DFT results

a-InGaZnO4, Ga atom (bonded to 4 O; 3.50 Å from the defect) at an O vacancy holding two H (charge +2; as one H on metal and a hydroxyl; the missing O was bonded to 2 In and 1 Ga; nearest metals Ga at 1.8 Å, In at 2.1 Å, In at 3.0 Å, Ga at 3.7 Å and Ga at 3.7 Å)
functional: r²SCAN
remark: such values missed their lab check; a learned potential made the glass
⁷¹Ga C_Q: -10.8 MHz
quadrupolar asymmetry: 0.41